{"compound": "Cd2Li4SiGeO8", "space_group": "Pm", "method": "PBEsol", "Hill shear modulus [GPa]": 37.47, "modulus of elasticity (Hill average) [GPa]": 97.72, "highest zone-center phonon frequency of the computed cell [cm-1]": 882.3, "mixing energy relative to Li2CdGeO4 and Li2CdSiO4 in the Pmn21 structure [meV atom⁻¹]": 1.388}
{"compound": "AlGa3In2N6", "space_group": "P3m1", "method": "PET-OMat-S (machine-learned potential)", "Hill shear modulus [GPa]": 84.00, "modulus of elasticity (Hill average) [GPa]": 211.9, "elastic constant C11 [GPa]": 261.7, "elastic constant C12 [GPa]": 91.90, "elastic constant C13 [GPa]": 76.89, "elastic constant C33 [GPa]": 318.2}
{"compound": "NiCo2Ti3Ge3", "space_group": "Amm2", "method": "SevenNet-0 (machine-learned potential)", "Hill shear modulus [GPa]": 46.05, "modulus of elasticity (Hill average) [GPa]": 126.0, "highest zone-center phonon frequency of the computed cell [cm-1]": 261.2}
{"compound": "HfZnGa", "space_group": "P-62m", "method": "PET-OMat-S (machine-learned potential)", "Hill shear modulus [GPa]": 52.36, "modulus of elasticity (Hill average) [GPa]": 134.9, "elastic constant C11 [GPa]": 171.8, "elastic constant C12 [GPa]": 60.58, "elastic constant C13 [GPa]": 87.05, "elastic constant C33 [GPa]": 140.9}
{"compound": "HfZr3TiN5", "space_group": "R3m", "method": "PET-MAD-S 1.6 (machine-learned potential)", "Hill shear modulus [GPa]": 136.8, "modulus of elasticity (Hill average) [GPa]": 338.8, "elastic constant C11 [GPa]": 383.1, "elastic constant C12 [GPa]": 111.8, "elastic constant C13 [GPa]": 147.7, "elastic constant C33 [GPa]": 360.9}
{"compound": "GaAlInScO6", "space_group": "Cm", "method": "SevenNet-l3i5 (machine-learned potential)", "Hill shear modulus [GPa]": 62.97, "modulus of elasticity (Hill average) [GPa]": 164.2, "highest zone-center phonon frequency of the computed cell [cm-1]": 720.1, "mixing energy relative to In2AlGaO6 and Sc2AlGaO6 in the Cm structure [meV atom⁻¹]": 6.457, "VRH Poisson's ratio": 0.303, "longitudinal sound speed in the polycrystalline material [km s⁻¹]": 6.814}
{"compound": "GaInPAs", "space_group": "Pm", "method": "r²SCAN", "Hill shear modulus [GPa]": 39.44, "modulus of elasticity (Hill average) [GPa]": 99.61, "mixing energy relative to In2PAs and Ga2PAs in the Pmn21 structure [meV atom⁻¹]": 17.51, "VRH Poisson's ratio": 0.263, "Vickers hardness (empirical model) [GPa]": 5.955, "longitudinal sound speed in the polycrystalline material [km s⁻¹]": 4.955}
{"compound": "MnCoFe3Ni3", "space_group": "P-4m2", "method": "MEAM (force field)", "Hill shear modulus [GPa]": 64.26, "modulus of elasticity (Hill average) [GPa]": 171.8, "highest zone-center phonon frequency of the computed cell [cm-1]": 289.6}